{"formula": "adsorbate-free Ru(0001)", "case": "band of the symmetric Ru-Si stretch of Si bonded to two C and three Ru (mixed with the motion of the slab's own bonds; one mode per cell) at the reacting site after the step SiMe3* → SiMe2* + Me* (earlier: SiMe3(NMe2) dissociates at its bond to NMe2), lateral cell size 1.0 nm²", "xc": "GGA-PBEsol", "remark": "the product may have lower forms", "average length of the stretching bonds [Å]": 2.394}
{"formula": "fully passivated Si(100)-2×1 with one OH on each dimer atom along one side of the row and one H on each along the other", "case": "band of the Si-O stretch of O bonded to Hf and Si (mixed with the antisymmetric Hf-O stretch of O bonded to Hf and Si; the lower in wavenumber of 2 such; one mode per cell) at the reacting site after the step O-H* + O-HfCl3* → (O)2HfCl2* + HCl (earlier: HfCl4 binds at O-H and loses Cl as HCl), lateral cell size 1.2 nm²", "xc": "rev-vdW-DF2", "remark": "the product may have lower forms", "average length of the stretching bonds [Å]": 1.688}
{"formula": "α-cristobalite SiO2(101) with 4.9 single silanols per nm²", "case": "band of the Si-O stretch of O bonded to Si and Y (the higher in wavenumber of 2 such; one mode per cell) at the reacting site before the step Y-O-H* + HfCl4 → Y-O-HfCl3* + HCl (earlier: YCp3 binds at O-H and loses Cp as CpH, then H2O replaces the grafted group's Cp with OH, releasing CpH (twice)), 1.6 nm² cell", "xc": "rev-vdW-DF2", "remark": "one OH had gained or lost an atom beforehand, which the equation doesn't show", "average length of the stretching bonds [Å]": 1.596}
{"formula": "bare Rh(111)", "case": "band of the C-C stretch of CH bonded to two C and Rh (mixed with the bend of CH bonded to two C and Rh; skeletal bend at CH bonded to two C and Rh; the 3rd highest in wavenumber of 3 such; one mode per cell) at the reacting site after the step RuCp2 → Ru(C5H5)* + C5H5*, 1.0 nm² cell", "xc": "r2SCAN+rVV10", "remark": "the product may have lower forms", "average length of the stretching bonds [Å]": 1.474, "k_∥ (Cartesian, interatomic, along the bond) [eV/Å²]": 20.8, "contrib. of named motion to band [%]": 40}
{"formula": "NH2/NH-terminated β-Si3N4(0001) (6.0 NH2 nm⁻², 6.0 NH nm⁻²)", "case": "band of the Si-N stretch of NH2 bonded to Si (mixed with the motion of the slab's own bonds; one mode per cell) at the reacting site before the step N-H* + SiHCl3 → N-SiHCl2* + HCl, lateral cell size 1.5 nm²", "xc": "rev-vdW-DF2", "average length of the stretching bonds [Å]": 1.741}
{"formula": "adsorbate-free Cu(111)", "case": "band of the Mo-O stretch of O bonded to Mo (one mode per cell) at the reacting site after the step MoO2Cl2 → MoOCl2* + O*, lateral cell size 0.9 nm²", "xc": "GGA-PBEsol", "remark": "the product may have lower forms", "average length of the stretching bonds [Å]": 1.663}
{"formula": "hydroxylated α-Al2O3(0001), with 15.3 bridging OH per nm²", "case": "band of the Al-O stretch of OH bonded to two Al (mixed with the bend of OH bonded to two Al; 3 modes per cell) at the reacting site after the step O-H* + MoCl5 → O-MoCl4* + HCl, 1.4 nm² cell", "xc": "r2SCAN+rVV10", "remark": "the product may have lower forms", "average length of the stretching bonds [Å]": 1.788, "k_∥ (Cartesian, interatomic, along the bond) [eV/Å²]": 13.1}
{"formula": "hydroxylated MgO(111), with 13.1 bridging OH per nm²", "case": "band of the O-H stretch of weakly hydrogen-bonded OH bonded to Hf and three Mg (the higher in wavenumber of 2 such; one mode per cell) at the reacting site after the step O-H* + Hf(NMe2)4 → O-Hf(NMe2)3* + HNMe2, 0.9 nm² cell", "xc": "rev-vdW-DF2", "remark": "the product may have lower forms", "average length of the stretching bonds [Å]": 0.973}
{"formula": "amorphous InGaZnO4 with 6.9 OH per nm²", "case": "band of the Si-H stretch of SiH3 bonded to O (the 2nd highest in wavenumber of 3 such; one mode per cell) at the reacting site before the step O-H* + O-SiH3* → (O)2SiH2* + H2 (earlier: SiH3(NiPr2) binds at O-H and loses NiPr2 as HNiPr2), 1.2 nm² cell", "xc": "r2SCAN+rVV10", "remark": "one small patch, and a learned potential made the glass", "average length of the stretching bonds [Å]": 1.493, "k_∥ (Cartesian, interatomic, along the bond) [eV/Å²]": 15.6}
{"formula": "(NH2 + H)/AlN(10-10) at full coverage (one NH2 atop each surface Al, one H atop each surface N)", "case": "band of the antisymmetric N-H stretch of NH2 bonded to Hf (2 modes per cell) at the reacting site after the step N-H* + N-Hf(NH2)3* → (N)2Hf(NH2)2* + NH3 (earlier: HfCl4 binds at N-H and loses Cl as HCl, then NH3 replaces the grafted group's Cl with NH2, releasing HCl (three times)), lateral cell size 0.9 nm²", "xc": "rev-vdW-DF2", "remark": "the product may have lower forms", "average length of the stretching bonds [Å]": 1.023}
{"formula": "aminated monoclinic HfO2(001) with 3.8 bridging NH2 and 3.8 bridging OH per nm²", "case": "band of the O-H stretch of hydrogen-bonded OH bonded to two Hf (3 modes per cell) at the reacting site before the step N-H* + MoO2Cl2 → N-MoO2Cl* + HCl, lateral cell size 1.1 nm²", "xc": "GGA-PBEsol", "average length of the stretching bonds [Å]": 1.020}
{"formula": "adsorbate-free Mo(110)", "case": "band of the symmetric C-H stretch of CH3 bonded to O (one mode per cell) at the reacting site before the step OMe* → H2C=O* + H* (earlier: OMe is adsorbed alone), lateral cell size 1.1 nm²", "xc": "r2SCAN+rVV10", "average length of the stretching bonds [Å]": 1.093, "k_∥ (Cartesian, interatomic, along the bond) [eV/Å²]": 30.0}
{"formula": "hydroxylated h-La2O3(0001) (10.0 OH nm⁻²)", "case": "band of the antisymmetric Si-C stretch of CH3 bonded to Si (mixed with the rock of CH3 bonded to Si; 2 modes per cell) at the reacting site after the step O-H* + SiMe3(NMe2) → O-SiMe3* + HNMe2, lateral cell size 1.2 nm²", "xc": "rev-vdW-DF2", "remark": "one of several forms of this termination; the product may have lower forms", "average length of the stretching bonds [Å]": 1.890}
{"formula": "adsorbate-free W(110)", "case": "band of the C-H stretch of CH bonded to two C and W (the 2nd highest in wavenumber of 3 such; one mode per cell) at the reacting site after the step aniline → NHPh* + H* (aniline dissociates at a bond to H), lateral cell size 1.1 nm²", "xc": "r2SCAN+rVV10", "remark": "the product may have lower forms", "average length of the stretching bonds [Å]": 1.087, "k_∥ (Cartesian, interatomic, along the bond) [eV/Å²]": 31.6}
{"formula": "otherwise H-covered Si0.5Ge0.5(001)-2×1", "case": "band of the Si-Ge stretch of GeH3 bonded to Si (mixed with the motion of the slab's own bonds; 2 modes per cell) at the reacting site after the step Ge2H6(g) → GeH3* + GeH3* (at the two atoms of one dimer (bare Si and bare Si)), 2.5 nm² cell", "xc": "rev-vdW-DF2", "remark": "the product may have lower forms", "average length of the stretching bonds [Å]": 2.388}